Compound, Space group, System, Method, Result
HfW2C2, "Immm, #71", -, GGA-PBEsol, density of states within about 0.2 eV of the Fermi level 0.504 states/eV per atom; shear modulus (Hill average) 129.1 GPa; Young's modulus (Hill average) 327.1 GPa; Poisson's ratio (Hill average) 0.267; longitudinal speed of sound in a polycrystal 5.195 km/s; transverse speed of sound in a polycrystal 2.928 km/s
Ti3Pt2Au, "P4/mmm, #123", fixed Sc3Pt2Au cell, HSE, calculated band gap 0.00 eV
NaSrSb, "F-43m, #216", -, PBEsol+D3, mean electron mass 0.18 electron masses
PdCu2Al, P4/mmm, -, r²SCAN, bulk modulus 165 GPa